Simulation summary

With LDA, we obtain for a two-dimensional (2D) nanosheet of hexagonal vanadium(IV) selenide (VSe2) (P-6m2) (3 layers) a density of states within about 0.2 eV of the Fermi level of 0.672 states/eV per atom, a spin polarisation near the Fermi level of -16.45 % and a largest spin moment on one atom of 0.718 μB.
Calculations on CaIr2GaSi (P4/nmm) with PBEsol yield a lowest optical phonon at the zone centre (negative if imaginary) of 57.58 cm⁻¹.
With PBEsol, we obtain for tetragonal Ti4TaN4 (I4/m) a lowest optical phonon at the zone centre (negative if imaginary) of 169.6 cm⁻¹.
Calculations on the (0 0 1) facet of tetragonal OsAl2 (I4/mmm) (16.6 Å film) with WC yield a work function of 3.27 eV.